Computed values

Within PBEsol + Boltzmann transport, bcc Mo(211) roughened by 0.5 monolayer of its own atoms on random lattice sites and then with 4.1 Cl atoms per nm², deposited at random and annealed (ensemble average over 2 supercells, each 146 Å² in surface area) (remark: the same calculation in r2SCAN missed its lab check) is found to have a degree of diffuse electron scattering, 1 - p (0 when purely specular) of 0.809, a resistivity increase due to surface scattering times film thickness, per surface, for thick films, averaged over the direction of current flow of 9.02 μΩ cm nm, a surface-scattering contribution to the resistivity–thickness product per surface, thick-film limit, current along [1-1-1] of 7.79 μΩ cm nm and a surface-scattering contribution to the resistivity–thickness product per surface, thick-film limit, current along [01-1] of 10.24 μΩ cm nm.